Simulation summary

CaO₄Sr₃ (space group Pm3̄m) / DFT-LDA / ΔH_mix relative to SrO (Fm3̄m) and CaO (Fm3̄m): 39.10 meV atom⁻¹